At the HSE06 (relaxed in HSE06) level, the O-site N dopant in low-density a-InGaZnO₄ (5.53 g/cc) (at an O site originally bonded to Ga at 1.87 Å, In at 2.11 Å, In at 2.24 Å, In at 2.42 Å) (remark: a learned potential made the glass; not checked against measurements, and a related check on crystals missed; one site in one model; includes a lasting rearrangement of the glass) shows a charge-state transition level (+1/0) under the CBM of 0.19 eV, a charge-state transition level (+1/−1) referenced to the VBM of 1.85 eV and a charge-state transition level (+1/0) referenced to the VBM of 2.30 eV.